Computed values

## Y2Sn3Si2 (space group C2/m, No. 12)
DFT (PBEsol) results
θD from the mean sound velocity: 242.2 K